- homogeneous gas-phase protolytic reaction between Ta(OH)3I2 and H2O producing Ta(OH)4I and HI: transition-state theory with Eckart tunneling on PBE0-D3(BJ)//ωB97X-D3(BJ) (remark: the same calculation in ωB97M-V missed its lab check on rates; overstated, as the saddle lies below the reactants) log10 of the high-pressure-limit rate constant (cm³ molecule⁻¹ s⁻¹) at 100 °C -11.6, log10 of the high-pressure-limit rate constant (cm³ molecule⁻¹ s⁻¹) at 200 °C -12.1, log10 of the high-pressure-limit rate constant (cm³ molecule⁻¹ s⁻¹) at 300 °C -12.5, log10 of the high-pressure-limit rate constant (cm³ molecule⁻¹ s⁻¹) at 400 °C -12.7
- the gas-phase ligand exchange WH2Cp2 + SiH3N(CH3)2 → WH(N(CH3)2)Cp2 + SiH4: transition-state theory with Eckart tunneling on PBE0-D3(BJ)//ωB97X-D3(BJ) (remark: not checked against measurements; part of the path wasn't followed, so the barrier may be higher) log10 of the high-pressure-limit rate constant (cm³ molecule⁻¹ s⁻¹) at 100 °C -48.4, log10 of the high-pressure-limit rate constant (cm³ molecule⁻¹ s⁻¹) at 200 °C -41.7, log10 of the high-pressure-limit rate constant (cm³ molecule⁻¹ s⁻¹) at 300 °C -37.2, log10 of the high-pressure-limit rate constant (cm³ molecule⁻¹ s⁻¹) at 400 °C -34.0
- the gas-phase ligand exchange Ga(CH3)3 + SiCl(CH3)3 → Ga(CH3)2Cl + Si(CH3)4: transition-state theory with Eckart tunneling on ωB97M-V//ωB97X-D3(BJ) (remark: not checked against measurements) log10 of the high-pressure-limit rate constant (cm³ molecule⁻¹ s⁻¹) at 100 °C -33.6, log10 of the high-pressure-limit rate constant (cm³ molecule⁻¹ s⁻¹) at 200 °C -29.7, log10 of the high-pressure-limit rate constant (cm³ molecule⁻¹ s⁻¹) at 300 °C -27.1, log10 of the high-pressure-limit rate constant (cm³ molecule⁻¹ s⁻¹) at 400 °C -25.3
- homogeneous gas-phase protolytic reaction between VCl4 and HI producing VCl3I and HCl: transition-state theory with Eckart tunneling on PW6B95-D3(BJ)//ωB97X-D3(BJ) (remark: the same calculation in ωB97M-V missed its lab check on rates) log10 of the high-pressure-limit rate constant (cm³ molecule⁻¹ s⁻¹) at 100 °C -21.5, log10 of the high-pressure-limit rate constant (cm³ molecule⁻¹ s⁻¹) at 200 °C -19.7, log10 of the high-pressure-limit rate constant (cm³ molecule⁻¹ s⁻¹) at 300 °C -18.4, log10 of the high-pressure-limit rate constant (cm³ molecule⁻¹ s⁻¹) at 400 °C -17.5
- gas-phase silylation reaction SiBr4 + SiHCl3 → SiBr3SiCl3 + HBr: transition-state theory with Eckart tunneling on PBE0-D3(BJ)//ωB97X-D3(BJ) (remark: not checked against measurements) log10 of the high-pressure-limit rate constant (cm³ molecule⁻¹ s⁻¹) at 100 °C -49.5, log10 of the high-pressure-limit rate constant (cm³ molecule⁻¹ s⁻¹) at 200 °C -42.1, log10 of the high-pressure-limit rate constant (cm³ molecule⁻¹ s⁻¹) at 300 °C -37.3, log10 of the high-pressure-limit rate constant (cm³ molecule⁻¹ s⁻¹) at 400 °C -33.9
- gas-phase ligand exchange SiH3N(CH3)2 + Si(CH3)3(N(CH3)2) → SiH2(N(CH3)2)2 + SiH(CH3)3: transition-state theory with Eckart tunneling on r²SCAN-D4//ωB97X-D3(BJ) (remark: not checked against measurements; part of the path wasn't followed, so the barrier may be higher) log10 of the high-pressure-limit rate constant (cm³ molecule⁻¹ s⁻¹) at 100 °C -31.8, log10 of the high-pressure-limit rate constant (cm³ molecule⁻¹ s⁻¹) at 200 °C -28.7, log10 of the high-pressure-limit rate constant (cm³ molecule⁻¹ s⁻¹) at 300 °C -26.7, log10 of the high-pressure-limit rate constant (cm³ molecule⁻¹ s⁻¹) at 400 °C -25.2
- homogeneous gas-phase protolytic reaction between Mo(NH2)2F4 and NH3 producing Mo(NH2)3F3 and HF: transition-state theory with Eckart tunneling on r²SCAN-D4//ωB97X-D3(BJ) (remark: the same calculation in ωB97M-V missed its lab check on rates) log10 of the high-pressure-limit rate constant (cm³ molecule⁻¹ s⁻¹) at 100 °C -21.0, log10 of the high-pressure-limit rate constant (cm³ molecule⁻¹ s⁻¹) at 200 °C -19.5, log10 of the high-pressure-limit rate constant (cm³ molecule⁻¹ s⁻¹) at 300 °C -18.5, log10 of the high-pressure-limit rate constant (cm³ molecule⁻¹ s⁻¹) at 400 °C -17.7
- SiF4 + BBr3 → SiBrF3 + BBr2F (gas-phase ligand exchange): transition-state theory with Eckart tunneling on ωB97M-V//ωB97X-D3(BJ) (remark: not checked against measurements) log10 of the high-pressure-limit rate constant (cm³ molecule⁻¹ s⁻¹) at 100 °C -29.8, log10 of the high-pressure-limit rate constant (cm³ molecule⁻¹ s⁻¹) at 200 °C -26.5, log10 of the high-pressure-limit rate constant (cm³ molecule⁻¹ s⁻¹) at 300 °C -24.3, log10 of the high-pressure-limit rate constant (cm³ molecule⁻¹ s⁻¹) at 400 °C -22.8
- the gas-phase protolysis WBr5 + CH3CH2OH → W(CH3CH2O)Br4 + HBr: transition-state theory with Eckart tunneling on ωB97M-V//ωB97X-D3(BJ) (remark: this method missed its lab check on rates; strong spin-orbit coupling is left out) log10 of the high-pressure-limit rate constant (cm³ molecule⁻¹ s⁻¹) at 100 °C -14.0, log10 of the high-pressure-limit rate constant (cm³ molecule⁻¹ s⁻¹) at 200 °C -14.3, log10 of the high-pressure-limit rate constant (cm³ molecule⁻¹ s⁻¹) at 300 °C -14.4, log10 of the high-pressure-limit rate constant (cm³ molecule⁻¹ s⁻¹) at 400 °C -14.5
- GeH2Cl2 + AlH3 → GeH3Cl + AlH2Cl (gas-phase ligand exchange): transition-state theory with Eckart tunneling on CCSD(T)//ωB97X-D3(BJ) (remark: not checked against measurements; overstated, as the saddle lies below the reactants; its basis overbinds saddles with such heavy atoms, so the barrier is probably too low) log10 of the high-pressure-limit rate constant (cm³ molecule⁻¹ s⁻¹) at 100 °C -12.8, log10 of the high-pressure-limit rate constant (cm³ molecule⁻¹ s⁻¹) at 200 °C -12.9, log10 of the high-pressure-limit rate constant (cm³ molecule⁻¹ s⁻¹) at 300 °C -12.9, log10 of the high-pressure-limit rate constant (cm³ molecule⁻¹ s⁻¹) at 400 °C -12.9
- gas-phase abstraction pathway from Ta(CH3)3Cl2 + Br to Ta(CH2)(CH3)2Cl2 + HBr: transition-state theory with Eckart tunneling on PW6B95-D3(BJ)//ωB97X-D3(BJ) (remark: not checked against measurements) log10 of the high-pressure-limit rate constant (cm³ molecule⁻¹ s⁻¹) at 100 °C -16.2, log10 of the high-pressure-limit rate constant (cm³ molecule⁻¹ s⁻¹) at 200 °C -15.1, log10 of the high-pressure-limit rate constant (cm³ molecule⁻¹ s⁻¹) at 300 °C -14.3, log10 of the high-pressure-limit rate constant (cm³ molecule⁻¹ s⁻¹) at 400 °C -13.8
- the gas-phase protolysis AlH(CH3)2 + CH3C(O)OH → Al(CH3C(O)O)(CH3)2 + H2: transition-state theory with Eckart tunneling on CCSD(T)//ωB97X-D3(BJ) (remark: the same calculation in ωB97M-V missed its lab check on rates; in ωB97M-V at 300 °C it's limited by collisions, so only an upper bound; overstated, as the saddle lies below the reactants) log10 of the high-pressure-limit rate constant (cm³ molecule⁻¹ s⁻¹) at 100 °C -9.4, log10 of the high-pressure-limit rate constant (cm³ molecule⁻¹ s⁻¹) at 200 °C -9.3, log10 of the high-pressure-limit rate constant (cm³ molecule⁻¹ s⁻¹) at 300 °C -9.3, log10 of the high-pressure-limit rate constant (cm³ molecule⁻¹ s⁻¹) at 400 °C -9.3
- gas-phase reaction of RhF6 with CH3C(O)OH to form Rh(CH3C(O)O)F5 by proton transfer and HF elimination: transition-state theory with Eckart tunneling on ωB97M-V//ωB97X-D3(BJ) (remark: this method missed its lab check on rates; overstated, as the saddle lies below the reactants) log10 of the high-pressure-limit rate constant (cm³ molecule⁻¹ s⁻¹) at 100 °C -9.5, log10 of the high-pressure-limit rate constant (cm³ molecule⁻¹ s⁻¹) at 200 °C -9.6, log10 of the high-pressure-limit rate constant (cm³ molecule⁻¹ s⁻¹) at 300 °C -9.9, log10 of the high-pressure-limit rate constant (cm³ molecule⁻¹ s⁻¹) at 400 °C -10.2
- homogeneous gas-phase protolytic reaction between MoO2Cl2 and PH3 producing MoO2(PH2)Cl and HCl: transition-state theory with Eckart tunneling on PBE0-D3(BJ)//ωB97X-D3(BJ) (remark: the same calculation in ωB97M-V missed its lab check on rates) log10 of the high-pressure-limit rate constant (cm³ molecule⁻¹ s⁻¹) at 100 °C -27.8, log10 of the high-pressure-limit rate constant (cm³ molecule⁻¹ s⁻¹) at 200 °C -24.7, log10 of the high-pressure-limit rate constant (cm³ molecule⁻¹ s⁻¹) at 300 °C -22.6, log10 of the high-pressure-limit rate constant (cm³ molecule⁻¹ s⁻¹) at 400 °C -21.1
- oxidative addition reaction Ru(CH2CHCH2)2 + Si2H6 → Ru(CH2CHCH2)2(SiH3)2 in the gas phase: transition-state theory with Eckart tunneling on ωB97M-V//ωB97X-D3(BJ) (remark: this method missed its lab check on rates; in ωB97M-V at 300 °C it's limited by collisions, so only an upper bound; overstated, as the saddle lies below the reactants; may be far slower at low pressure) log10 of the high-pressure-limit rate constant (cm³ molecule⁻¹ s⁻¹) at 100 °C -9.5, log10 of the high-pressure-limit rate constant (cm³ molecule⁻¹ s⁻¹) at 200 °C -9.4, log10 of the high-pressure-limit rate constant (cm³ molecule⁻¹ s⁻¹) at 300 °C -9.4, log10 of the high-pressure-limit rate constant (cm³ molecule⁻¹ s⁻¹) at 400 °C -9.4
- gas-phase ligand exchange MoHCp(CO)3 + Al(CH3)3 → Mo(CH3)Cp(CO)3 + AlH(CH3)2: transition-state theory with Eckart tunneling on PW6B95-D3(BJ)//ωB97X-D3(BJ) (remark: not checked against measurements) log10 of the high-pressure-limit rate constant (cm³ molecule⁻¹ s⁻¹) at 100 °C -38.2, log10 of the high-pressure-limit rate constant (cm³ molecule⁻¹ s⁻¹) at 200 °C -33.4, log10 of the high-pressure-limit rate constant (cm³ molecule⁻¹ s⁻¹) at 300 °C -30.2, log10 of the high-pressure-limit rate constant (cm³ molecule⁻¹ s⁻¹) at 400 °C -27.9